DFT results

| compound | space group | system | theory | remark | result |
|---|---|---|---|---|---|
| InGaZnO4 | P2/m | silicon–vacancy defect pair (Si_Ga–V_O), chemically ordered cations, lowest-energy relaxed structure in each charge state | DD-r²SCAN | not checked against measurements | relaxation volume (charge +1, Fermi level at the valence band top) -7.6 Å³; relaxation volume (charge +1, Fermi level at the conduction band bottom) -3.9 Å³; slope of the formation energy with tensile biaxial strain in the (001) plane (charge +1, Fermi level at the valence band top) 281 meV/%; slope of the formation energy with tensile strain under uniaxial stress along [100] (charge +1, Fermi level at the valence band top) 72 meV/% |
| β-Ga2O3 | - | aluminum–oxygen defect pair (Al_Ga–O_i), global-minimum configuration found for each charge state | HSE06 | not checked against measurements | relaxation volume (charge 0) 4.9 Å³; slope of the formation energy with tensile biaxial strain in the (001) plane (charge 0) -88 meV/%; slope of the formation energy with tensile strain under uniaxial stress along [100] (charge 0) 17 meV/% |
| C54 TiSi2 | Fddd | Mg on Ti's site | RPBE | not checked against measurements | relaxation volume 5.9 Å³; slope of the formation energy with tensile biaxial strain in the (001) plane -49 meV/%; slope of the formation energy with tensile strain under uniaxial stress along [100] -5 meV/% |
| C | Fd-3m | carbon–hydrogen defect pair (C_i–H_i), global-minimum configuration found for each charge state | HSE06 | - | relaxation volume (charge -1, Fermi level at the valence band top) 12.8 Å³; relaxation volume (charge -1, Fermi level at the conduction band bottom) 11.9 Å³; slope of the formation energy with tensile biaxial strain in the (001) plane (charge -1, Fermi level at the valence band top, minimum over orientations) -866 meV/%; slope of the formation energy with tensile biaxial strain in the (001) plane (charge -1, Fermi level at the valence band top, maximum over orientations) -245 meV/%; slope of the formation energy with tensile strain under uniaxial stress along [110] (charge -1, Fermi level at the valence band top, minimum over orientations) -451 meV/%; slope of the formation energy with tensile strain under uniaxial stress along [110] (charge -1, Fermi level at the valence band top, maximum over orientations) -106 meV/% |